formula	symmetry	theory	result
Hg3 Se1 Te2	Imm2, orthorhombic	r²SCAN+rVV10	interband ε2 (0.5 eV) 4.5; interband ε2 (0.75 eV) 4.4; interband ε2 (1 eV) 4.5; interband ε2 (1.25 eV) 4.9; interband ε2 (1.5 eV) 5.9; interband ε2 (2 eV) 12
O2 Pd1 Rb3	Pnnm, orthorhombic	r²SCAN+rVV10	nearest neighbours (Pd–O) 1.94 Å; nearest neighbours (Rb–O) 2.71 Å
Cs2SnAs2S6	P-3m1	r²SCAN+rVV10	field gradient Vzz (As) -20.9 ×10²¹ V/m²; field gradient's asymmetry (As) 0.00; quadrupole coupling size (As) 157 MHz; highest NQR line (As) 78.4 MHz; field gradient Vzz (S) -15.8 ×10²¹ V/m²; field gradient's asymmetry (S) 0.96
C20H6F12O12S4	P-1, triclinic	r²SCAN+rVV10	energy above hull 288 meV/atom; cohesive energy 5.00 eV/atom; density 2.17 g/cm³
Co2 Ni4 Pt3	C2/m, monoclinic	DFT-r2SCAN	volume 12.4 Å³/atom
Po1 S2 V1	C2/m, monoclinic	r²SCAN+rVV10	states at Fermi level with spin-orbit coupling 0.35 per eV per atom
MoCoIr2	Amm2	DFT-r2SCAN	states at the Fermi level per eV per atom of its element (Mo 4d) 0.57; states at the Fermi level per eV per atom of its element (Co 3d) 0.58; states at the Fermi level per eV per atom of its element (Ir 5d) 0.48
Ac2 Cs2 S6 U1	C2/m, monoclinic	r²SCAN+rVV10	energy above hull 59 meV/atom; cohesive energy 5.12 eV/atom; density 4.87 g/cm³; formation energy with spin-orbit coupling -2.056 eV/atom